{"formula": "4H-silicon carbide", "case": "interstitial tungsten atom (W_{i}), 4H polytype, charge +1, spin 1/2, about C3v symmetry, nucleus: C with 4 Si at 1.88 to 1.89 Å, 5.06 Å from the atom with the most spin, mean of 3 alike", "xc": "HSE", "principal ¹³C hyperfine value (smallest in size) [MHz]": 6.75, "principal ¹³C hyperfine value (middle in size) [MHz]": 6.79, "principal ¹³C hyperfine value (largest in size) [MHz]": 8.46, "core-polarization part of the isotropic ¹³C hyperfine coupling [MHz]": -0.33}
{"formula": "cubic diamond (carbon)", "case": "carbon self-interstitial (C_{i}), charge -1, spin 1/2, about C2v symmetry, nucleus: C with 4 C at 1.40 to 1.58 Å, 2.2 Å from the atom with the most spin, mean of 2 alike", "xc": "HSE", "principal ¹³C hyperfine value (smallest in size) [MHz]": 61.9, "principal ¹³C hyperfine value (middle in size) [MHz]": 63.2, "principal ¹³C hyperfine value (largest in size) [MHz]": 79.1, "core-polarization part of the isotropic ¹³C hyperfine coupling [MHz]": -3.87}